First-principles data

With r2SCAN+U, we obtain for rubidium iron oxide (Rb5Fe4O9) (C2) a total magnetic moment per atom of 0.00 μB/atom.

Calculations on CrOsCu intermetallic (P-3m1) with DFT (PBE) yield a total magnetic moment per atom of 0.00 μB/atom.

With r2SCANh, we obtain for rubidium lithium titanium sulfide (RbLi3TiS4) (I222) a total magnetic moment per atom of 0.00 μB/atom.

With hybrid DFT (HSE06), we obtain for lead fluoride (PbF2) (P21/m) a total magnetic moment per atom of 0.00 μB/atom.

With r2SCAN+rVV10, we obtain for ClInTe (P21/c) a total magnetic moment per atom of 0.00 μB/atom.

Calculations on LiMn2AgAs2 (P4/nmm) with hybrid DFT (HSE06) yield a total magnetic moment per atom of 0.00 μB/atom.

Calculations on nickel chromium oxide (NiCrO3) (P21/c) with r2SCAN+rVV10 yield a total magnetic moment per atom of 0.00 μB/atom.

With r2SCAN+rVV10, we obtain for thallium indium bromide (Tl3InBr6) (P21/c) a total magnetic moment per atom of 0.00 μB/atom.

With r2SCAN+U, we obtain for Cu2CrF9 (P-3c1) a total magnetic moment per atom of 0.00 μB/atom.

With r2SCAN+D4, we obtain for rock-salt GeTe a total magnetic moment per atom of 0.00 μB/atom.

Calculations on Ba9Sr11O20 (P4/mmm) with DFT (r2SCAN) yield a total magnetic moment per atom of 0.00 μB/atom.

Calculations on LaAuSb2 (P4/nmm) with r2SCAN+rVV10 yield a total magnetic moment per atom of 0.00 μB/atom.

With r2SCAN+U, we obtain for FeHO2 (Cm) a total magnetic moment per atom of 0.00 μB/atom.

Calculations on ScNiPtGa4 (P4/mmm) with DFT (r2SCAN) yield a total magnetic moment per atom of 0.00 μB/atom.

With DFT (r2SCAN), we obtain for BiFNi2ScY4 (I4/mcm) (remark: the magnetic order is undecided) a total magnetic moment per atom of 0.26 μB/atom.

Calculations on Au3BrSe2 (Cmcm) with r2SCAN+rVV10 yield a total magnetic moment per atom of 0.00 μB/atom.